First-principles data

[LDA] SiSe in P63mc: relative energy vs. the Cmc21 polymorph = 466.3 meV/atom